DFT results

Calculations on an In atom (bonded to 5 O; to 6 O without the defect; 2.34 Å from the defect) at an O vacancy (charge +2; the missing O was bonded to 2 In and 2 Zn; nearest metals Zn at 2.1 Å, In at 2.3 Å, In at 2.4 Å, Zn at 2.6 Å and Ga at 3.2 Å) in amorphous InGaZnO4 with LAK on r²SCAN geometries (remark: such values missed their lab check, which had only other elements; a learned potential made the glass) yield a quadrupole coupling C_Q of ¹¹⁵In of -114 MHz.